Calculations on oxygen at an interstitial site neighboring magnesium at the silicon position in 4H-silicon carbide (ground-state configuration in each charge state) with r²SCAN (remark: not checked against measurements) yield a defect relaxation volume in charge state -1 at EF = E_VBM of 16.8 Å^3, a relaxation volume ΔV_rel of the -1 charge state, Fermi energy at the conduction band edge of 16.4 Å^3, a linear strain dependence of the formation energy under in-plane biaxial tension on (001), defect charge -1, Fermi level pinned at the valence band edge of -309 meV/%, a strain sensitivity of the defect formation energy under [100] uniaxial tensile stress, signed minimum over orientations (q = -1, Fermi level at VBM) of -140 meV/% and a formation energy change per unit tensile strain under [100] uniaxial stress, highest value over orientations, q = -1, EF at the valence band maximum of -90 meV/%.
With DD-r2SCAN, we obtain for zinc at the aluminum position neighboring calcium at the aluminum position in alpha-alumina (ground-state configuration in each charge state) (remark: not checked against measurements) a defect relaxation volume in charge state -1 at EF = E_VBM of 17.1 Å^3 and a relaxation volume ΔV_rel of the -1 charge state, Fermi energy at the conduction band edge of 9.0 Å^3.
With DD-r2SCAN, we obtain for scandium at the hafnium position neighboring carbon at the oxygen position in monoclinic hafnium oxide in P2_1/c (ground-state configuration in each charge state) (remark: the spin is unsure; not checked against measurements) a defect relaxation volume in charge state +1 at EF = E_VBM of -0.3 Å^3 and a relaxation volume ΔV_rel of the +1 charge state, Fermi energy at the conduction band edge of 0.9 Å^3.
Calculations on ruthenium at the gallium position in gallium arsenide (ground-state configuration in each charge state) with r²SCAN yield a defect relaxation volume in charge state +1 at EF = E_VBM of -2.4 Å^3, a relaxation volume ΔV_rel of the +1 charge state, Fermi energy at the conduction band edge of 15.4 Å^3, a linear strain dependence of the formation energy under in-plane biaxial tension on (001), defect charge +1, Fermi level pinned at the valence band edge of 12 meV/% and a formation energy strain slope, uniaxial tension ∥ [110], q = +1, EF − E_VBM = 0 of 6 meV/%.
With r²SCAN, we obtain for substitutional platinum neighboring substitutional boron in silicon (ground-state configuration in each charge state) a defect relaxation volume in charge state -1 at EF = E_VBM of -21.5 Å^3, a relaxation volume ΔV_rel of the -1 charge state, Fermi energy at the conduction band edge of -18.7 Å^3, a linear strain dependence of the formation energy under in-plane biaxial tension on (001), defect charge -1, Fermi level pinned at the valence band edge of 165 meV/%, a strain sensitivity of the defect formation energy under [110] uniaxial tensile stress, signed minimum over orientations (q = -1, Fermi level at VBM) of 27 meV/% and a formation energy change per unit tensile strain under [110] uniaxial stress, highest value over orientations, q = -1, EF at the valence band maximum of 127 meV/%.
Calculations on an oxygen monovacancy neighboring gallium at the magnesium position in magnesium oxide (ground-state configuration in each charge state) with r²SCAN (remark: not checked against measurements) yield a V_rel (q = 0) of 6.9 Å^3.